DFT results

Within DFT (PBEsol), rhombohedral LaRhSr₂ [R3m] is found to have a bulk modulus of 21 GPa. Within DFT (r2SCAN), a hexagonal AlC₂Nb₄Si(112̄0) slab [P6̄m2] (7.8 Å thick layer) is found to have a vacuum work function of 3.79 eV. Within DFT-LDA, a tetragonal Cs₂GeI₄(100) slab [I4/mmm] (11.6 Å thick layer) (remark: doubtful: it includes the strain energy of another functional's geometry) is found to have an E_surf of 0.20 J m-2. The (010) surface of Co6Al5Ge [Cmmm] (6.0 Å film) was studied in DFT (r2SCAN) (remark: doubtful), where its E_surf equals 2.21 J m-2. Within hybrid DFT (HSE06), a neutral yttrium vacancy defect in tetragonal BaFSe₂Y [P4/mmm] (calculated in a cell of 30 atoms) is found to have a calculated width of the largest electronic gap close to EF of 2.561 eV and a calculated energy separation between the highest filled and lowest empty states of 0.000 eV. A two-dimensional crystal of hexagonal FI₂La [P6₃/mmc] (N = 4 layers) was studied in BLYP+D3(BJ), where its electron affinity equals 3.54 eV. Within DFT (PBEsol), rhombohedral BeCd₃Se₃Te [R3m] is found to have an average volume per atom of 26.3 Å^3/atom. Molybdenum substituting for antimony in hexagonal C₂Hf₄SbTe [P6̄m2] (1/4 substitution) was studied in hybrid DFT (HSE06), where its substitution energy E_sub equals 2.79 eV. Within hybrid DFT (HSE06), Sb substituting for As (4-fold site) in Ca2Ni4PAs3 [C222] (1 in 9) is found to have a density of states within about 0.4 eV of the Fermi energy of 0.415 states/eV per atom. hexagonal LaH3O3 [P63/m] was studied in r²SCANh, where its calculated width of the largest electronic gap close to EF equals 5.111 eV and its calculated energy separation between the highest filled and lowest empty states equals 5.111 eV. A neutral Pt-on-Ga antisite in CaPtGa [P-6m2] (36-atom cell) was studied in DFT (r2SCAN), where its mean outward displacement of first-shell atoms from the defect site equals 0.144 Å and its greatest distance moved by any host atom equals 0.177 Å. A (001) surface slab of HfRh₃Zr₂ (thickness: approx. 15 Å, indexing: ordered cell) was studied in rev-vdW-DF2, where its vacuum work function equals 4.14 eV. A neutral magnesium vacancy defect in monoclinic Al₃InMg₂O₈ [C2/m] (28 atoms per supercell, pure elements as reference) was studied in hybrid DFT (HSE06) (remark: doubtful: it includes the strain energy of another functional's geometry), where its formation energy E_f equals 8.94 eV. an orthorhombic Al₅NbRu₆(001) slab [Immm] (6.4 Å thick layer) was studied in DFT (r2SCAN), where its density of states within about 0.2 eV of the Fermi energy equals 0.716 states/eV per atom. tetragonal AgPd₃Ti₂ [P4/mmm] was studied in EAM (force field), where its bulk modulus equals 127 GPa. Hf2TaS4Se2 [P-3m1] was studied in optB86b-vdW, where its density of states within about 0.4 eV of the Fermi energy equals 0.275 states/eV per atom. Within MS0, a neutral silver self-interstitial in cubic AgCs₂F₆Sc [Fm3̄m] (calculated in a cell of 40 atoms) is found to have a cell spin magnetic moment of 1 μ_B and a highest spin magnetic moment among all atomic sites of 0.224 μ_B. Within DFT (PBEsol), tetragonal GeHfO₈SiZr [I4̄m2] is found to have a direction-averaged hole mass mh (harmonic mean) of 2.747 mₑ, a Voigt–Reuss–Hill shear modulus of 96.17 GPa, a VRH Young's modulus of 251.6 GPa, an elastic constant C11 of 391.6 GPa, an elastic constant C12 of 77.61 GPa and an elastic constant C13 of 146.9 GPa. a monoclinic Al₆NiTi(010) slab [C2/m] (3.9 Å thick layer) was studied in DFT (PBEsol), where its vacuum work function equals 4.33 eV. Within rVV10, a two-dimensional crystal of monoclinic HfSe₂TaTe₂ [C2/m] (N = 2 layers) is found to have a cleavage energy of 0.45 J m-2. tetragonal HfNb₅Ta₄ [P4/mmm] was studied in hybrid DFT (HSE06) (remark: doubtful: it includes the strain energy of another functional's geometry), where its formation energy per atom equals 0.04 eV/atom. Silicon substituting for aluminum in tetragonal Al₂MgPt₉ [P4/mmm] (1/8 substitution) was studied in hybrid DFT (HSE06), where its density of states within about 0.4 eV of the Fermi energy equals 0.493 states/eV per atom. a monoclinic lithium monophosphide(010) slab [P2₁/c] (9.8 Å thick layer) was studied in r²SCAN+rVV10, where its E_surf equals 0.89 J m-2. Within PBEsol+D3, BaMg2Au [Cmcm] is found to have a density of states within about 0.2 eV of the Fermi energy of 0.565 states/eV per atom.